LiNb3O2N2 in P63/mmc was studied in DFT-r2SCAN, where its energy of formation equals -1.95 eV per atom.
HfV2S4 in C2/m (no spin) was studied in DFT-r2SCAN, where its energy of formation equals -1.31 eV per atom.
Within DFT-r2SCAN, NaLuMnSc2F12 in P3 is found to have an energy of formation of -3.87 eV per atom.
CuSO4·H2O in C2/c was studied in r²SCAN+rVV10, where its energy of formation equals -1.22 eV per atom. When CuSO4(H2O) (P-1) is measured, the formation enthalpy is -1085.8 kJ/mol.